Calculated properties

* Ca2ZnO3 (Cmc21), holes: HSE06 + spin-orbit coupling thermopower at 300 K for a doping level of 1e+18 cm⁻³ 776 μV K⁻¹, thermopower at 300 K for a doping level of 1e+19 cm⁻³ 578 μV K⁻¹, thermopower at 300 K for a doping level of 1e+20 cm⁻³ 379 μV K⁻¹, thermopower at 300 K for a doping level of 1e+21 cm⁻³ 177 μV K⁻¹
* yttrium pyrogermanate (P43212), holes: HSE06 + spin-orbit coupling (remark: The holes are so heavy that they may hop rather than move in bands, which the calculation assumes) thermopower at 300 K for a doping level of 1e+18 cm⁻³ 765 μV K⁻¹, thermopower at 300 K for a doping level of 1e+19 cm⁻³ 567 μV K⁻¹, thermopower at 300 K for a doping level of 1e+20 cm⁻³ 370 μV K⁻¹, thermopower at 300 K for a doping level of 1e+21 cm⁻³ 183 μV K⁻¹